First-principles data

Q: What does r²SCAN give for ScIr2In [P4/mmm]?
A: The density of states within about 0.4 eV of the Fermi level is 0.215 states/eV per atom.